First-principles data

rock salt LiF
functional: PBE
theoretical bandgap: 9.39 eV
lab value: band gap = 13.7 eV (single crystal, direct)